DFT results

DFT (PBEsol) gives a (001)-oriented film of Y6Ru5Ag (≈7-Å-thick layer, film plane {110} in the underlying cubic frame) a unit-cell edge length a of 4.798 Å, a b of 6.800 Å, an average distance from each atom to its closest neighbor of 2.855 Å and a thickness excluding van der Waals radii of 5.024 Å.